Computed values

TiTaVN3 [No. 5]; rSCAN; density of states within about 0.4 eV of the Fermi level 0.546 states/eV per atom
In4PSbAs2 [No. 25]; PBEsol (remark: doubtful); shear modulus (Hill average) 25.77 GPa; Young's modulus (Hill average) 66.68 GPa; Poisson's ratio (Hill average) 0.294; Vickers hardness (empirical estimate) 3.891 GPa; longitudinal speed of sound in a polycrystal 4.021 km/s; transverse speed of sound in a polycrystal 2.173 km/s
D024 HfPd3; r²SCAN; density of states within about 0.4 eV of the Fermi level 0.144 states/eV per atom
TaMoC2 [No. 44], (100) facet, 8.8-Å-thick slab; PBEsol; mean distance to the nearest neighbour 2.116 Å; distance between the film's outermost nuclei 7.269 Å; shortest distance between two atoms 2.000 Å